{"formula": "amorphous InGaZn4O7 with an amorphous Al2O3 overlayer", "case": "W on Zn's site with added H (charge +5; 1.9 Å into the amorphous InGaZn4O7 from the interface; nearest its centre are O at 0.9 Å, H at 1.3 Å and W at 1.3 Å) in a stack", "xc": "PBEsol on HSE06 geometries", "remark": "atoms' shifts narrowly missed their lab check; one small model of the interface; includes a wider rearrangement of the stack; an unsure alignment", "initial-state O 1s binding-energy shift caused by the defect (one atom 0.9 Å from the defect's centre) [eV]": 0.80, "initial-state O 1s binding-energy shift caused by the defect (one atom 1.8 Å from the defect's centre) [eV]": 1.50, "initial-state O 1s binding-energy shift caused by the defect (one atom 2.2 Å from the defect's centre, the lower in value of 2 sorts there) [eV]": 0.99, "initial-state O 1s binding-energy shift caused by the defect (one atom 2.2 Å from the defect's centre, the higher in value of 2 sorts there) [eV]": 1.41, "initial-state O 1s binding-energy shift caused by the defect (one atom 2.6 Å from the defect's centre) [eV]": 0.85, "initial-state Zn 2p binding-energy shift caused by the defect (one atom 2.8 Å from the defect's centre) [eV]": 0.54}
{"formula": "monoclinic HfO2(001) on amorphous SiO2", "case": "O vacancy (charge +1; spin moment 1 μB; 0.7 Å into the monoclinic HfO2 from the interface; nearest its centre are Hf at 1.9 Å, Hf at 1.9 Å and O at 2.3 Å) in a stack", "xc": "PBEsol on HSE06 geometries", "remark": "atoms' shifts narrowly missed their lab check; one small model of the interface", "initial-state O 1s binding-energy shift caused by the defect (one atom 2.8 Å from the defect's centre) [eV]": 0.41, "initial-state Si 2p binding-energy shift caused by the defect (one atom 2.9 Å from the defect's centre) [eV]": 0.32, "initial-state O 1s binding-energy shift caused by the defect (one atom 2.9 Å from the defect's centre) [eV]": 0.30, "initial-state Si 2p binding-energy shift caused by the defect (one atom 3.0 Å from the defect's centre) [eV]": 0.58, "initial-state O 1s binding-energy shift caused by the defect (one atom 3.1 Å from the defect's centre) [eV]": 0.30, "initial-state O 1s binding-energy shift caused by the defect (one atom 3.3 Å from the defect's centre) [eV]": 0.31}